Q: What does r²SCAN give for Cd_i diffusion in hexagonal B2 Ti1 (space group #191)?
A: The Bader charge of Cd in the lowest-energy configuration is -0.50 e, the Cd magnetic moment in the lowest-energy configuration is 0 μ_B, the defect-induced volume change upon relaxation, lowest-energy state is 27.0 Å^3, the minimum Cd-B distance in the ground state is 2.03 Å and the minimum Cd-Ti distance in the ground state is 2.50 Å.